Y2Si2O7 in Fd-3m, No. 227 by r2SCAN meta-GGA -> mean electron mass 1.31 m_e
ZrO2 in P42/nmc, +0.75% shear strain between [001] and [110] by DFT (PBEsol) -> mean electron mass 0.76 m_e
PbSnLi8O8 in Amm2, No. 38, at the lattice parameters of Li8SnGeO8 by DFT-LDA -> mean electron mass 0.56 m_e
SbIn3Se6 in P21/m, on the lattice of SbIn3S6 by DFT (PBEsol) -> mean electron mass 0.35 m_e
AgScCa2S4 in P2/m, No. 10 by r2SCAN meta-GGA (remark: doubtful) -> mean electron mass 0.57 m_e
MnGeO4 in C2/m, No. 12 by rVV10 (remark: doubtful) -> mean electron mass 0.78 m_e
beta-SnSe in Cmcm, +1% uniaxial strain along [001] by rev-vdW-DF2 (remark: doubtful: the gap is so narrow that the bands may be inverted) -> mean electron mass 0.19 m_e
PbSnS2 in Amm2, +1% biaxial strain in the (001) plane, other dimensions held by HSE06 hybrid DFT -> mean electron mass 0.22 m_e
Ta3N5 in Cmcm, +6.75% shear strain between [001] and [010] by DFT-LDA -> mean electron mass 0.42 m_e
CaAl2S4 in I422, -0.8% uniaxial strain along [100] by HSEsol -> mean electron mass 0.45 m_e
ordered Cd0.5Hg0.5Se0.25Te0.75 in Fmm2, No. 42 by r2SCAN meta-GGA (remark: doubtful: the gap is so narrow that the bands may be inverted) -> mean electron mass 0.02 m_e
VSc2AsO8 in I-4, No. 82, +2% [001] uniaxial strain by HSE06 hybrid DFT -> mean electron mass 3.14 m_e
RbBe4As3 in P4/mmm by DFT (PBEsol) -> mean electron mass 0.37 m_e
Sc2MgTe4 in Ama2, No. 40 by v2-sregTM (remark: doubtful) -> mean electron mass 2.08 m_e
GaCuBeSe3 in Cc, No. 9 by DFT (PBEsol) (remark: doubtful: it relaxed to a cell whose proportions differ from the given one's by over 8%) -> mean electron mass 0.12 m_e
SnMg2Se4 in Fd-3m, No. 227 by HSE06 hybrid DFT -> mean electron mass 0.06 m_e